{"formula": "Zr2O", "sg": "P312", "case": "neutral O vacancy (site 3 of 5), 36-atom cell", "xc": "DFT-PBEsol", "electronic density of states near the Fermi level (within about 0.4 eV) [states/eV per atom]": 0.509}
{"formula": "monoclinic NbZr5C5", "sg": "C2/m, #12", "case": "Mo_Zr (site 1 of 3), on 1 of 15 sublattice sites", "xc": "DFT-r2SCAN", "substitutional energy [eV]": 1.67}